* IrSrGe [P-6m2]: DFT-r2SCAN abs(C<sub>Q</sub>) for Ir 267 MHz, highest pure quadrupole resonance frequency of iridium 133 MHz
* MnSrLiBr<sub>6</sub> [P312]: DFT-HSE06 maximum absolute site-projected moment within Br spheres 0.13 Bohr magnetons
* Nb<sub>2</sub>BaO<sub>6</sub> [Pbam], tungsten dopant on a niobium site (W<sub>Nb</sub>), at the defect's most favorable μ limit: r2SCAN with HSE06 band edges (remark: further charges may be stable) defect formation energy at the valence band maximum (q = +1) -3.13 eV
* La11Au4Al9 [Cmmm], 197Au Mössbauer spectrum: DFT-r2SCAN ΔE<sub>Q</sub>(Au) 4.13 mm/s, zz component of the Au electric-field-gradient tensor in its principal axis system 38.1 ×10²¹ V/m², η of the EFG at Au 0.36